| crystal | symmetry | case | theory | remark | result |
|---|---|---|---|---|---|
| α-cristobalite SiO2(101) with 4.9 single silanols per nm² | - | C atom (in C7H20HfN3; bonded to 3 H and N; one of 3 alike) of the adsorbed product of the step O-Hf(NEtMe)3* + MeNH2 → O-Hf(NHMe)(NEtMe)2* + HNEtMe (earlier: Hf(NEtMe)4 binds at O-H and loses NEtMe as HNEtMe), coverage 0.61 per nm² | HSE06 ΔSCF on r2SCAN+rVV10 geometries | not checked against measurements; the product may have lower forms | core-level C 1s binding-energy shift (relative to C bonded to 3 H and N in gaseous MeNH2) -0.75 eV |
| N_Se in a puckered GeSe single layer without substrate | - | - | HSE06 hybrid DFT | such sites, shapes and spins missed their lab check | total spin magnetisation (q = -1) 0.0 μ_B; d(N–Ge) to the nearest neighbour at q = -1 1.89 Å; Q$_{B}$(N) at q = -1 -1.63 e |
| Si(100) 2×1 with both atoms of every dimer bearing one H | - | etch step (*Si)2(*SiH)SiH + H2O(g) + H2O(g) → (*Si)2(*SiH)Si(OH) + H2(g) + H2O(g) (H2O replacing H, with a second H2O as the proton's relay), periodic surface cell, 1.18 nm² in area | transition-state theory on ωB97M-V//r2SCAN+rVV10 | r2SCAN+rVV10 missed its lab check on barriers | log10 of the unimolecular rate constant in s⁻¹ at 25 °C, adsorbed state to transition state -13.9; log10 of the unimolecular rate constant in s⁻¹ at 250 °C, adsorbed state to transition state -3.6; log10 of the unimolecular rate constant in s⁻¹ at 600 °C, adsorbed state to transition state 1.7 |
| Ru(CH3CH)Cp(CO)2 adsorbed on Ru(0001) | - | - | optB88-vdW//rev-vdW-DF2 | the same calculation in rev-vdW-DF2 missed its lab check; some starts fell apart, so it may be short-lived | formation energy referenced to solid Ru and gas-phase CH$_{4}$, H$_{2}$O and H$_{2}$ 8.38 eV |
| loss of one H atom from adsorbed BH$_{3}$ to the Mo(110) surface, leaving BH$_{2}$* and H*, at an oxygen precoverage of 10.7 atoms per nm² | - | slab area 1.12 × 10⁻¹⁴ cm² per cell | rev-vdW-DF2 | the layer has a lower arrangement that the search missed; the barrier may be far too high, as the path may not begin at the reactant's lowest pose; the layer rearranges into a higher form than its reference, and a lower one may exist; the barrier may be too low, as DFT didn't follow the whole path | B-H separation at the saddle point for the dissociating bond 1.87 Å; rigid-slab imaginary frequency at the first-order saddle point, given as a positive number 592 1/cm; net Bader charge of the adsorbate at the transition state -0.64 e; ΔZPE‡ (forward) -0.07 eV |
| InGaZnO4 | P2/m | Al on Ga's site next to a vacancy of O, with its cations ordered, on the O site with 1 Ga + 3 In neighbours at a mean 2.15 Å, net spin 1 μB at charge +1 and 0 μB at charge 0, in a metastable form at charge 0 | HISS + one-dimensional multiphonon theory with HSE06 coupling | one charge is never the lowest (negative U); the pair isn't bound at some charges; near or past the s-wave limit, so it only shows fast capture; such values missed their lab check badly, and real capture can be far faster | direct NMP electron capture cross section, 300 K, charge state +1 8.2e-13 cm² |
| bare tungsten(110) | - | reaction [I]* + HfCl4 → Cl* + [I]HfCl3* at a full inhibitor layer of iodoethane (bound by EtI → C2H4* + I* + ½ H2; 2.7 per nm²), less one molecule per cell,, 1.48 nm² of surface per supercell | rev-vdW-DF2//r2SCAN+rVV10 | not checked against measurements; the reference layer relaxed to a lower form | transition-state energy relative to the separated reactants -1.31 eV; activation energy from the adsorbed state 0.36 eV; energy of the adsorbed products relative to the separated reactants -1.98 eV; ΔE$_{rxn}$ (separated reactants → separated products) 1.24 eV |
| rutile TiO$_{2}$ | - | $\mathrm{H_{i}}$ defect, charge 0, spin 1/2, about C1 symmetry, nucleus: Ti with 6 O at 1.90 to 2.01 Å, 3.56 Å from the atom with the most spin | DD-PBE0 on HSE06 geometries | - | Voronoi atomic spin population ρ 0.024 electrons |
| MoSi$_{2}$ | I4/mmm | freestanding 0.78 nm thick membrane with (001) surface orientation, made, 6 atomic layers thick, terminated on each side by Si 1.29 Å above the next Mo plane before relaxation, ordered top-side Cl adsorption at 9.7×10¹⁴ atoms/cm² | PBEsol on rescaled r2SCAN geometries | this method missed its lab check on elements' work functions | (Φ$_{top}$ + Φ$_{bottom}$)/2 4.80 eV |
| AlN(0001) with 3 OH + 1 H$_{2}$O per four top-layer Al atoms, one on each | - | etch step *Al + *OH + HBr(g) → *Al-Br + H2O(g) (HBr turning OH into H2O), simulation box with 1.00 nm² in-plane area | RPBE//r2SCAN+rVV10 | not checked against measurements; a higher saddle may lie on the way; other bonds change too; the polar slab has an unscreened field; the saddle covers only a later part of the step; the saddle may be that of another motion; the surface is metastable, as it has a lower form | activation energy E$_{a}$ referenced to the path's starting point 0.44 eV; transition-state energy relative to the separated reactants 0.17 eV; largest forward energy span between any two states of the reaction profile, including desorption 0.76 eV |
| a Si dangling bond (backed by three Si) near the interface of HfO2/SiO2 on Si(001) | - | 0.6 Å into the Si from interface 4, the lower (001) face of Si against SiO2, total charge 0, reaction: Si-H + H2O → Si-OH + H2 | r2SCAN meta-GGA | one path at one site in one model; an end point may not be fully relaxed; the path dips below its start; the products have a lower arrangement; only H's modes are counted; not checked against measurements | ZPE correction to E$_{a}$,fwd with ordinary hydrogen (protium) -0.142 eV; ΔZPE of the forward barrier for D -0.100 eV; zero-point shift of the backward barrier, protium -0.002 eV; zero-point energy correction to the reverse barrier for deuterium -0.001 eV; ZPE(final state) − ZPE(initial state), H isotope -0.140 eV; ZPE correction to ΔE$_{rxn}$ with D in place of H -0.099 eV |
| splitting of chemisorbed SiHI$_{2}$ into adsorbed SiHI and an iodine adatom on Si-terminated WSi$_{2}$(112) with the tetragonal structure | - | - | harmonic transition-state theory on r2SCAN+rVV10//rev-vdW-DF2 | the same calculation in rev-vdW-DF2 missed its lab check on barriers; the path may rise further; only an estimate, as no saddle converged | log10 of the forward rate coefficient in s⁻¹ at 200 °C 7.5; log10 of the forward rate coefficient in s⁻¹ at 300 °C 8.3; log10 of the forward rate coefficient in s⁻¹ at 400 °C 8.9; log₁₀(k_−1/s⁻¹), reverse step, per site with θ = 1 for each reacting adsorbate, T = 300 °C 2.6 |